Calculated properties

| Crystal | System | Method | Remark | Result |
|---|---|---|---|---|
| gaseous AsCl2Br | name: bromodichloroarsine | ωB97M-V//ωB97X-D3(BJ) | - | vertical IP 10.48 eV |
| gaseous PtOF2 | name: difluorooxoplatinum | CCSD(T)//ωB97X-D3(BJ) | not checked against measurements | vertical IP 11.66 eV; IP_ad 10.84 eV; vertical electron affinity EA_v 3.33 eV; adiabatic electron affinity 3.95 eV; anion vertical electron detachment energy (VEDE) 4.25 eV |